{"formula": "WC-type MoP(10-10)/monoclinic B4C(010)", "xc": "r2SCAN+rVV10", "shortest interatomic distance across the interface [Å]": 1.83, "interfacial dipole energy [eV]": 0.808}
{"formula": "P-3m1 Ta2C(01-11) on Fd-3m C(100)", "xc": "r2SCAN+rVV10", "shortest interatomic distance across the interface [Å]": 1.52}